First-principles data

- PtNiCu [No. 156]: vdW-DF2 mean density of states in a window of roughly ±0.2 eV centred on E_F 1.312 states/eV per atom, mean carrier speed at the Fermi energy 2.833 10⁵ m/s, spin polarization near E_F -65.40 %, largest atomic spin magnetic moment 0.565 μB
- ZrNbSi2 [No. 47]: vdW-DF-cx (remark: doubtful: the k-mesh, or the interpolation on it, may be too coarse) mean density of states in a window of roughly ±0.2 eV centred on E_F 0.565 states/eV per atom
- Cs3Rb [Fm-3m], +2% biaxial strain in the (111) plane: DFT-r2SCAN mean density of states in a window of roughly ±0.2 eV centred on E_F 0.993 states/eV per atom, mean carrier speed at the Fermi energy 4.766 10⁵ m/s
- molybdenum mononitride (MoN) [No. 194]: DFT-r2SCAN mean density of states in a window of roughly ±0.2 eV centred on E_F 0.374 states/eV per atom
- CaPd5 [P6/mmm], -1.6% biaxial strain in the (0001) plane: DFT-PBE mean density of states in a window of roughly ±0.2 eV centred on E_F 0.916 states/eV per atom, strain energy E_s 6.254 meV per atom, mean in-plane normal stress in the tension-positive convention -3.475 GPa
- Co6ZnGeC2 [No. 123]: DFT (LDA) mean density of states in a window of roughly ±0.2 eV centred on E_F 0.564 states/eV per atom, isotropic shear modulus μ (Hill approximation) 107.8 GPa, Hill-averaged Young's modulus 285.6 GPa, single-crystal elastic constant C11 505.4 GPa, single-crystal elastic constant C12 153.8 GPa, single-crystal elastic constant C13 163.3 GPa
- Pt2Pd2GeSi3 [No. 6], at p = 10 GPa: DFT-r2SCAN mean density of states in a window of roughly ±0.2 eV centred on E_F 0.224 states/eV per atom
- Ca3Hf3Pb2C2 [No. 115], with the lattice vectors of Ca3Hf3Sn2C2: DFT-PBEsol mean density of states in a window of roughly ±0.2 eV centred on E_F 0.514 states/eV per atom